DFT results

## SrCaMn2O6 [Cmmm]
r²SCAN+U results
hole effective mass along the c axis: 0.87 m_0
hole effective mass along the a axis: 1.9 m_0
m_h* (∥ b): 3.6 m_0

## YScSi4CN6 [No. 186]
DFT (r2SCAN) results
crystallographic density D_x: 3.89 g cm⁻³

## La2Pt4AgAl3 [P-4m2]
DFT (r2SCAN) results
perceptual lightness L*: 76
color coordinate a*: 7
CIELAB yellow-blue coordinate b*: 8
C* (CIELAB color): 11

## Co2GaGe [No. 123]
DFT (r2SCAN) results
mean Bader atomic volume of cobalt: 11.5 Å³
mean Bader atomic volume of gallium: 11.8 Å³
mean Bader atomic volume of germanium: 12.5 Å³

## C5H4LiNO3S [P-1]
r²SCAN+rVV10 results
K/μ: 2.59
v_l: 4.21 km s⁻¹
shear wave velocity: 2.12 km s⁻¹
average speed of sound: 2.38 km s⁻¹
Debye temp.: 323 K
minimum lattice thermal conductivity κ_min: 0.98 W/m-K

## (C4H4N2)(C2I2F4) [No. 2]
r²SCAN+rVV10 results
average electron effective mass: 11.00 m_0

## La3Y13O24 [No. 1]
DFT (r2SCAN) results
hole eff. mass (12° from bc-plane normal): 5.5 m_0
hole eff. mass (14° from [011]): 7.8 m_0
hole eff. mass (11° from [01−1]): 11 m_0

## NpBrClF [No. 160]
r²SCAN+rVV10 results
local magnetic moment on Np: 3.49 μ_B

## Cu2GaAlO4 [No. 164]
DFT (r2SCAN) results
B_0: 182 GPa

## RbFeCrTe3 [No. 11]
r²SCAN+rVV10 results
DOS at the Fermi level: 0.19 per eV per atom

## Mn2PtGe [No. 123]
DFT (r2SCAN) results
N_3d(E_F) of Mn in states/(eV·Mn atom): 0.38
N_5d(E_F) of Pt in states/(eV·Pt atom): 0.28
N_4s(E_F) of Ge in states/(eV·Ge atom): 0.054
N_4p(E_F) of Ge in states/(eV·Ge atom): 0.33

## CaLa2Mg [No. 71]
DFT (r2SCAN) results
EFG V_zz (Ca): 1.67 ×10²¹ V/m²
(V_xx − V_yy)/V_zz at the Ca site: 0.95
absolute value of the nuclear quadrupole coupling constant of calcium: 1.65 MHz
highest Ca NQR frequency: 0.319 MHz
EFG V_zz (La): -15.6 ×10²¹ V/m²
(V_xx − V_yy)/V_zz at the La site: 0.85